With r²SCAN+rVV10, we obtain for NiAu4S3 (P63/mmc) a net spin moment of 0.0 μB/atom. Calculations on YGaO2 (R-3m) with r²SCAN+rVV10 yield a volume per atom of 15 Å^3/atom.